First-principles data

Task: estimate the r2SCAN+rVV10 result for monoclinic C8H18Cl2Cu2S2 (P2_1/c).
Answer: E_hull 32 meV atom⁻¹, cohesive energy E_c 4.02 eV/atom and volumetric mass density 2.09 g/cm³

Q: What does r2SCAN+rVV10 give for triclinic C10H7F2N3O (P-1)?
A: The electron effective mass at 16° from the normal to the bc plane is 39 m₀.

Task: estimate the r2SCAN result for orthorhombic Ca2Ge.
Answer: B_0 38 GPa

Q: What does r2SCAN+U give for monoclinic Ni2Pd3O8 (C2/m)?
A: The B_0 is 147 GPa.

Q: What does r2SCAN give for hexagonal ordered HfSb0.5As0.5 (P6_3/mmc)?
A: The unscreened plasma frequency is 2.56 eV, the RMS Fermi velocity is 4.76 ×10⁵ m/s, the product of resistivity and mean free path is 39.2 ×10⁻¹⁶ Ω m², the minimum plasma energy ħω_p is 2.22 eV, the plasma frequency along the direction where it is highest is 2.71 eV and the best-axis ρλ is 35.2 ×10⁻¹⁶ Ω m².

Task: estimate the r2SCAN result for tetragonal Ce2PbH2 (I4/mmm).
Answer: density of electronic states at ε_F 0.23 per eV per atom

Q: What does r2SCAN give for orthorhombic HfMnCo (Imma)?
A: The net magnetization is 1.19 μ_B/atom.

Q: What does r2SCAN give for orthorhombic PaFe2B6 (Immm)?
A: The unscreened plasma frequency is 2.72 eV, the RMS Fermi velocity is 2.78 ×10⁵ m/s, the product of resistivity and mean free path is 20.0 ×10⁻¹⁶ Ω m², the minimum plasma energy ħω_p is 2.66 eV, the plasma frequency along the direction where it is highest is 2.75 eV and the best-axis ρλ is 19.2 ×10⁻¹⁶ Ω m².